Computed values

| Formula | System | Method | Near-Fermi-level density of states (DOS, window half-width ≈ 0.2 eV) [states/eV per atom] | Isotropically averaged Drude plasma energy [eV] | Drude plasma frequency for light polarized in the basal plane [eV] | Drude plasma frequency for light polarized along c [eV] | Orientationally averaged ρλ figure of merit [10⁻¹⁶ Ω m²] | in-plane ρ<sub>0</sub> × λ (⊥ c) [10⁻¹⁶ Ω m²] |
|---|---|---|---|---|---|---|---|---|
| nickeline (nickel arsenide) | -1% isotropic strain within the (0001) plane | GGA-PBEsol | 0.535 | 6.671 | 6.623 | 6.767 | 8.062 | 8.211 |